DFT results

compound & symmetry & theory & formation energy [eV per atom] \\
\hline
InCuO & Cmme, orthorhombic & MACE-MPA-0 (machine-learned potential) & -0.54 \\
Ti3CN2 & Cmcm, orthorhombic & GGA-PBEsol & -1.60 \\